Task: estimate the r2SCAN meta-GGA result for substitutional selenium on the tellurium site (Se_Te) (3-fold site) in Sb4Te3 (R-3m) (16.7% Se).
Answer: a 4.287 Å, c-axis length 43.06 Å, mean distance between the dopant and its 3 nearest neighbours 2.853 Å and volumetric strain based on volume per atom -2.112 %